First-principles data

La2Au2MgSn (space group P3m1) / PET-OMat-S (machine-learned potential) (remark: without LO-TO splitting) / top zone-centre optical mode 236 cm-1
Cu2InAlO4 (space group P-3m1) / GGA-PBE (remark: without LO-TO splitting) / top zone-centre optical mode 719 cm-1
yuanjiangite (AuSn), (11-20) plane strained biaxially by -4.5%, remaining dimensions unchanged / PET-MAD-S 1.6 (machine-learned potential) (remark: without LO-TO splitting) / top zone-centre optical mode 214 cm-1
Cs4SnO4 (space group C2/c) / MACE-MPA-0 (machine-learned potential) (remark: without LO-TO splitting) / top zone-centre optical mode 566 cm-1
PbSnCl4 (space group P4/nmm) / rVV10 (remark: without LO-TO splitting) / top zone-centre optical mode 243 cm-1
Na2SnMoO6 (space group R-3) / GGA-PBEsol (remark: without LO-TO splitting) / top zone-centre optical mode 864 cm-1
Ta2WGe3 (space group Cmcm) / GGA-PBEsol (remark: without LO-TO splitting) / top zone-centre optical mode 281 cm-1
Ag3NbS4 (space group P-43m) / GGA-PBEsol (remark: without LO-TO splitting) / top zone-centre optical mode 388 cm-1
WMo (space group Cmmm), +0.8% (100) biaxial strain / r²SCAN (remark: without LO-TO splitting) / top zone-centre optical mode 241 cm-1
HfGeSi2Se8 (space group P3m1) / MACE-MPA-0 (machine-learned potential) (remark: without LO-TO splitting) / top zone-centre optical mode 431 cm-1
PbPd2O3 (space group Cmmm) / MACE-MPA-0 (machine-learned potential) (remark: without LO-TO splitting) / top zone-centre optical mode 599 cm-1
WS2 (tungsten(IV) sulfide), sheet, in-plane strain: +1.5%, biaxial / GFN1-xTB (tight binding) (remark: without LO-TO splitting) / top zone-centre optical mode 440 cm-1
cuprite red copper oxide, (001) plane strained biaxially by +4.5%, remaining dimensions unchanged / rigid-ion Morse (force field) (remark: without LO-TO splitting) / top zone-centre optical mode 538 cm-1; vs observed: unstrained Cu2O (Pn-3m): highest zone-centre phonon = 79 meV, or 637 cm⁻¹ (Γ4- (Γ15-) mode)
FePt (iron platinum) (space group Pm-3m) / PET-OMat-S (machine-learned potential) (remark: not the ground state; without LO-TO splitting) / top zone-centre optical mode 175 cm-1
Ga3P2As (space group P3m1), lattice parameters set to In3P2As values / SevenNet-l3i5 (machine-learned potential) (remark: without LO-TO splitting) / top zone-centre optical mode 273 cm-1
BeVN2 (space group P6_3/mmc) / MACE-MPA-0 (machine-learned potential) (remark: without LO-TO splitting) / top zone-centre optical mode 652 cm-1